Crystal & Space group & Functional & ΔHf [eV/atom] \\
\hline
orthorhombic K₂SrZn₂O₄ & No. 52 & r2SCAN meta-GGA & -1.84 \\
cubic V₃Ga₂C & No. 213 & r2SCAN meta-GGA & -0.46 \\
cubic Ni₂Zn₃Ge & No. 227 & r2SCAN meta-GGA & -0.21 \\
hexagonal Sm₂RuIr₃ & No. 194 & r2SCAN meta-GGA & -0.70 \\
orthorhombic Sr₄Sn₂Se₉ & No. 55 & r2SCAN+rVV10 & -1.47 \\
orthorhombic TaVO₅ & No. 62 & HSE06 hybrid DFT & -2.72 \\
Zr4Au3 & I4/mmm & r2SCAN meta-GGA & -0.52 \\
orthorhombic dicalcium germanide & - & r2SCAN+rVV10 & -0.74 \\